{"formula": "CH8N4O4Te", "sg": "P-1", "case": "+2% biaxial strain in the (100) plane", "xc": "rVV10", "volume [Å³/atom]": 9.7}
{"formula": "AlSBr", "sg": "R3m", "xc": "DFT (LDA)", "remark": "doubtful: it includes the strain energy of another functional's geometry", "energy relative to the P21/m structure [meV/atom]": -5.11}
{"formula": "CuP2MoSe6", "sg": "C2", "xc": "rev-vdW-DF2", "formation energy [eV/atom]": -0.09}
{"formula": "hexagonal dichromium nitride", "case": "-2.4% uniaxial strain along [0001], other dimensions held", "xc": "DFT (r2SCAN)", "density of states within about 0.2 eV of the Fermi level [states/eV per atom]": 0.954, "energy relative to the unstrained cell [meV/atom]": 7.626, "uniaxial stress, positive in tension [GPa]": -11.12}
{"formula": "SrHOF", "sg": "P63mc", "case": "+3% shear strain between [1-100] and [11-20]", "xc": "WC", "electron effective mass [m_e]": 0.48}
{"formula": "Mg3STe2", "sg": "P3m1", "xc": "M06-SX", "theoretical band gap [eV]": 2.60}
{"formula": "HfAgZn2", "sg": "Fm-3m", "xc": "PBEsol+SOC", "elastic constant C44 [GPa]": 62.56, "Poisson's ratio (Hill average)": 0.351, "longitudinal speed of sound in a polycrystal [km/s]": 4.041, "transverse speed of sound in a polycrystal [km/s]": 1.937, "elastic Debye temperature [K]": 257.4}
{"formula": "TiRu2MoN4", "sg": "P-3m1", "case": "at 6 GPa", "xc": "DFT (r2SCAN)", "change in volume [%]": -1.932}
{"formula": "CoHgC4N4Se4", "sg": "I-4", "xc": "DFT (PBEsol)", "formation energy [eV/atom]": 0.36}
{"formula": "Hg2Be3S3Te2", "sg": "I-4m2", "xc": "PET-MAD-S 1.6 (machine-learned potential)", "remark": "without LO-TO splitting", "highest zone-center phonon [cm-1]": 530}
{"formula": "Zn2Mg2HgSeTe4", "sg": "Cm", "case": "+2% biaxial strain in the (010) plane, other dimensions held", "xc": "DFT (r2SCAN)", "hole mass (harmonic mean over directions) [m_e]": 0.240, "energy relative to the unstrained cell [meV/atom]": 7.403, "mean in-plane stress, positive in tension [GPa]": 1.911}
{"formula": "Ba2AgSbO6", "sg": "I4/m", "xc": "SevenNet-0+D3(BJ) (machine-learned potential)", "remark": "without LO-TO splitting", "highest zone-center phonon [cm-1]": 618}
{"formula": "Ag2Te", "sg": "Cmcm", "expt.": "Ag2Te (β, Fm-3m): electron mass = 0.11 m_e", "xc": "TASK", "remark": "doubtful", "electron effective mass [m_e]": 0.21}
{"formula": "ilmenite-type ZnSnO3", "sg": "R-3", "case": "-1% uniaxial strain along [0001]", "xc": "DFT (r2SCAN)", "electron effective mass [m_e]": 0.22}
{"formula": "Zn4O3S", "sg": "I-42m", "xc": "B3LYP", "theoretical band gap [eV]": 2.65}
{"formula": "Sc4Sb2Se9", "sg": "Cm", "xc": "DFT (LDA)", "formation energy [eV/atom]": -1.28}